compound	symmetry	case	experimental value	functional	remark	result
L12 Fe3Pt	-	-	-	MACE-MPA-0 (machine-learned potential)	-	Voigt–Reuss–Hill shear modulus 47.99 GPa; Young's modulus (Voigt–Reuss–Hill average) 131.4 GPa; elastic stiffness c11 191.5 GPa; elastic stiffness c12 155.9 GPa; elastic stiffness c44 90.75 GPa; ν (Hill average) 0.369
ordered InTe0.25Se0.25S0.5	P3m1	(0001) plane strained biaxially by +3%	-	PBE+D3(BJ)	-	strain energy Es 10.73 meV atom⁻¹; average in-plane stress (tensile positive) 1.885 GPa
aluminium (Al)	-	-	shear modulus 25 GPa, Young's modulus 68.9 GPa (fcc, 298 K), C11 107 GPa (cubic, single crystal, 298 K), C12 62.2 GPa (single crystal, 293 K, isothermal)	LAK	-	DOS within ~0.2 eV of EF 0.336 states/eV per atom; Fermi-surface average of vF 15.64 10⁵ m/s; Voigt–Reuss–Hill shear modulus 48.29 GPa; Young's modulus (Voigt–Reuss–Hill average) 124.1 GPa; elastic stiffness c11 153.0 GPa; elastic stiffness c12 67.96 GPa
MgSnN2	P-6m2	-	-	DFT-PBE	doubtful	DOS within ~0.2 eV of EF 0.034 states/eV per atom
Ta6CN5	P2/m	at p = 3 GPa	-	DFT-PBEsol	-	unit-cell parameter a 5.349 Å; lattice parameter b 3.106 Å; c lattice constant 7.561 Å; calculated density 15.44 g cm⁻³; mean NN distance 2.168 Å; shortest N–neighbor distance in the first coordination shell 2.172 Å
zinc-blende InP	F-43m	-	band gap 1.34 eV (zincblende, 300 K)	PW91	-	calculated bandgap 0.39 eV
cadmium monosulfide (CdS)	P6_3mc	uniaxial strain ∥ [0001]: +0.75%	-	Stillinger-Weber (force field)	-	strain energy Es 0.480 meV atom⁻¹; applied uniaxial stress (σ > 0 for tension) 0.831 GPa
VFeSr2O6	P4/mmm	at p = 4 GPa	-	SevenNet-0 (machine-learned potential)	-	cell volume per atom 11.7 A^3/atom
InTe	-	sheet, +0.5% biaxial strain in its plane	-	hybrid DFT (HSE06)	-	calculated bandgap 1.90 eV
ordered Al0.8Ga0.2N	R-3m	-	-	PET-MAD-S 1.6 (machine-learned potential)	-	Voigt–Reuss–Hill shear modulus 189.1 GPa; Young's modulus (Voigt–Reuss–Hill average) 450.2 GPa; elastic stiffness c11 555.7 GPa; elastic stiffness c12 112.3 GPa; elastic stiffness c13 57.34 GPa; elastic stiffness c33 615.7 GPa
ordered Sr0.5Ca0.5TiO3	P4mm	+3.6% (001) biaxial strain, out-of-plane dimension fixed	-	MACE-MPA-0 (machine-learned potential)	-	strain energy Es 34.97 meV atom⁻¹; average in-plane stress (tensile positive) 11.54 GPa
ordered Sn0.5Ge0.5O	P4/nmm	(001) plane strained biaxially by -1.5%	-	HSE06@PBE	-	calculated bandgap 1.34 eV
Sc2PbTe4	R-3m	-	-	rVV10	-	calculated density 5.945 g cm⁻³; mean NN distance 2.997 Å; unit-cell parameter a 4.293 Å; c lattice constant 42.40 Å; mean distance between the lead site and the 6 closest atoms 3.254 Å
ScInSe3	Cm	-	-	DFT-PBE	-	cell volume per atom 26.3 A^3/atom
Co12TaTi3	R-3m	-	-	DFT (LDA)	-	unit-cell parameter a 4.964 Å; c lattice constant 24.30 Å; calculated density 9.915 g cm⁻³; mean NN distance 2.467 Å
Nb3V2N5	C2/m	-	-	RPBE	not the ground state; doubtful: it includes the strain energy of another functional's geometry	heat of formation -1.01 eV atom⁻¹
ordered Sc0.75Al0.25N	Pm	(010) plane strained biaxially by -1%	-	DFT-PBE	-	strain energy Es 1.578 meV atom⁻¹; average in-plane stress (tensile positive) -1.880 GPa
Ba2TiMnO6	Fm-3m	-	-	PBE+U	not the ground state; doubtful	effective mass of electrons 0.39 mₑ
AlB5As6	Amm2	-	-	GFN1-xTB (tight binding)	without LO-TO splitting	maximum zone-center phonon frequency (no LO-TO splitting) 947 1/cm
In3GaTeSe3	P3m1	-	-	PET-OMat-S+D3(BJ) (machine-learned potential)	-	Voigt–Reuss–Hill shear modulus 16.06 GPa; Young's modulus (Voigt–Reuss–Hill average) 40.72 GPa; elastic stiffness c11 64.79 GPa; elastic stiffness c12 22.17 GPa; elastic stiffness c13 13.95 GPa; elastic stiffness c33 41.79 GPa
AgWK2Br6	Fm-3m	at p = 2 GPa	-	DFT-PBEsol	-	unit-cell parameter a 10.39 Å; calculated density 5.028 g cm⁻³; mean NN distance 2.764 Å; shortest K–neighbor distance in the first coordination shell 3.675 Å; longest K–neighbour distance in the first coordination sphere 3.675 Å; dilatation ΔV/V -5.053 %
SnNbS4	P-3m1	-	-	r2SCAN+rVV10	-	cell volume per atom 21.3 A^3/atom
wurtzite indium monoantimonide	-	(11-20) plane strained biaxially by +2.4%	-	rSCAN	-	strain energy Es 9.868 meV atom⁻¹; average in-plane stress (tensile positive) 1.878 GPa
4H-carborundum	-	-	electron mass 0.36 m_e (4H, conductivity)	DFT-PBE	-	effective mass of electrons 0.36 mₑ